DFT results

According to r²SCAN, the (101) surface of Ta2Ru4ZnSn [I41/amd] has an E_vac − EF of 4.15 eV. According to r²SCAN, ScTaN2(10-14) [P6_3/mmc, no. 194] has an E_vac − EF of 2.93 eV.